Formula	Symmetry	Case	Theory	Remark	Result
NiAs-type ScTe (11-20) surface	-	10.1 Å film	HSE06 hybrid DFT	-	average DOS within approximately ±0.2 eV of the Fermi level 0.523 states/eV per atom
tetragonal Ta8Mo (101) surface	I4/mmm	12.3 Å film	vdW-DF-C09	doubtful	average DOS within approximately ±0.2 eV of the Fermi level 1.067 states/eV per atom
Zn2Ga2Al3	C2/m	(100) surface, 22.8 Å film	DFT-LDA	-	average DOS within approximately ±0.2 eV of the Fermi level 0.374 states/eV per atom
tetragonal MgTiCuIn (110) surface	P4mm	10.7 Å film	BLYP	-	average DOS within approximately ±0.2 eV of the Fermi level 0.983 states/eV per atom
tetragonal U2Ir2Sn (100) surface	P4/mbm	11.4 Å film	DFT (PBEsol)	-	average DOS within approximately ±0.2 eV of the Fermi level 2.221 states/eV per atom; spin polarization ratio near the Fermi energy 60.08 %; largest atomic spin magnetic moment 1.917 μB
orthorhombic BaZn2Al5 (100) surface	Immm	4.2 Å film	r2SCAN meta-GGA	doubtful	average DOS within approximately ±0.2 eV of the Fermi level 0.553 states/eV per atom
BaZnGe3	I4mm	(100) surface, 4.7 Å film	BLYP	doubtful	average DOS within approximately ±0.2 eV of the Fermi level 0.564 states/eV per atom
tetragonal Ir3Rh5 (110) surface	P4/mmm	5.7 Å film	HISS	-	average DOS within approximately ±0.2 eV of the Fermi level 0.914 states/eV per atom
HfPo	Fm-3m	(001) surface, 11.9 Å film	r2SCAN meta-GGA	-	average DOS within approximately ±0.2 eV of the Fermi level 1.041 states/eV per atom
tetragonal SrAgZnSi2 (100) surface	I-4m2	6.4 Å film	HSE06 hybrid DFT	-	average DOS within approximately ±0.2 eV of the Fermi level 0.336 states/eV per atom
cubic Nb3Cr (110) surface	Fm-3m	11.2 Å film	DFT (PBEsol)	-	average DOS within approximately ±0.2 eV of the Fermi level 1.188 states/eV per atom
monoclinic Pd5Sn (110) surface	C2/m	10.8 Å film	rev-vdW-DF2	-	average DOS within approximately ±0.2 eV of the Fermi level 0.825 states/eV per atom
Ca3Rh	Pnma	(010) surface, 9.3 Å film	r2SCAN meta-GGA	-	average DOS within approximately ±0.2 eV of the Fermi level 0.418 states/eV per atom
BaCaZnIn	F-43m	(110) surface, 8.3 Å film	HSE06 hybrid DFT	-	average DOS within approximately ±0.2 eV of the Fermi level 0.625 states/eV per atom
Fe6PtNi2	C2/m	-	HSE06 hybrid DFT	-	average DOS within approximately ±0.2 eV of the Fermi level 0.301 states/eV per atom; spin polarization ratio near the Fermi energy -37.82 %; largest atomic spin magnetic moment 3.219 μB
hexagonal RuRh3 (0001) surface	P6_3/mmc	8.6 Å film	rev-vdW-DF2	-	average DOS within approximately ±0.2 eV of the Fermi level 1.520 states/eV per atom
tetragonal Pd2Ni (100) surface	I4/mmm	4.1 Å film	DFT (PBEsol)	-	average DOS within approximately ±0.2 eV of the Fermi level 1.750 states/eV per atom; spin polarization ratio near the Fermi energy -68.22 %; largest atomic spin magnetic moment 1.056 μB
Si3CSn2	Cm	(010) surface, 7.7 Å film	r²SCAN+SOC	-	average DOS within approximately ±0.2 eV of the Fermi level 0.450 states/eV per atom
MgLa2Ga2	-	(100) film, about 8 Å thick (on the ordered crystal's own axes)	DFT-LDA	-	average DOS within approximately ±0.2 eV of the Fermi level 1.156 states/eV per atom
orthorhombic HfZrN2	Pmmn	-	DFT (PBEsol)	-	average DOS within approximately ±0.2 eV of the Fermi level 0.304 states/eV per atom; polycrystalline shear modulus in the Voigt-Reuss-Hill approximation 170.1 GPa; Young's modulus E in the Hill approximation 424.2 GPa; Poisson's ratio (Hill) 0.247; vL (polycrystal) 6.883 km/s; aggregate shear-wave velocity VS 3.990 km/s
SrLaNiO4	I4mm	-	optPBE-vdW	-	average DOS within approximately ±0.2 eV of the Fermi level 0.187 states/eV per atom; spin polarization ratio near the Fermi energy 2.34 %; largest atomic spin magnetic moment 0.242 μB
MoNi4	I4/m	(100) surface, 11.3 Å film	OFR2	-	average DOS within approximately ±0.2 eV of the Fermi level 0.957 states/eV per atom
orthorhombic In2Sn5 (100) surface	Immm	5.0 Å film	HSE06 hybrid DFT	doubtful	average DOS within approximately ±0.2 eV of the Fermi level 0.507 states/eV per atom
monoclinic V7Mo2	C2/m	-	DFT (PBEsol)	-	average DOS within approximately ±0.2 eV of the Fermi level 1.337 states/eV per atom; polycrystalline shear modulus in the Voigt-Reuss-Hill approximation 44.71 GPa; Young's modulus E in the Hill approximation 125.4 GPa; Poisson's ratio (Hill) 0.402; vL (polycrystal) 6.022 km/s; aggregate shear-wave velocity VS 2.437 km/s